First-principles data

Within ωB97M-V/C-PCM//B3LYP-D4 with no outer waters and a literature proton hydration energy, the conversion of [Pb(SO4)(H2O)3] to [Pb(SO4)(OH)(H2O)]⁻ in water by H⁺ dissociation coupled with H2O elimination (ligand, in any protonation state: sulfate) (remark: the same calculation in ωB97M-V/SMD missed its lab check) is found to have a pKa at 25 °C of 6.1.

the reaction of [GeCl(H2O)2]⁺ with H2O in water to give [GeCl(OH)(H2O)2] and H⁺ was studied in ωB97M-V/SMD//B3LYP-D4 with no outer waters and a literature proton hydration energy (remark: this method missed its lab check; the method's mean absolute error on like measurements is 4.1 log units), where its pKa at 25 °C equals -4.0 and its standard Gibbs energy of reaction at 25 °C equals -23.0 kJ/mol.

Within ωB97M-V/C-PCM//B3LYP-D4 with no outer waters and a literature proton hydration energy, the aqueous equilibrium [As(C6H4O2)(OH)] ⇌ [AsO(C6H4O2)]⁻ + H⁺ (ligand, in any protonation state: catecholate) (remark: the same calculation in ωB97M-V/SMD missed its lab check) is found to have a pKa at 25 °C of 9.8.

[Hf(C6H4O2)2(H2O)3] = [Hf(C6H4O2)2(OH)(H2O)2]⁻ + H⁺ in aqueous solution (ligand, in any protonation state: catecholate) was studied in r2SCAN-D4/SMD//B3LYP-D4 with 12 explicit outer waters (remark: the same calculation in ωB97M-V/SMD missed its lab check; the method's mean absolute error on like measurements is 2.6 log units), where its pKa at 25 °C equals 3.9.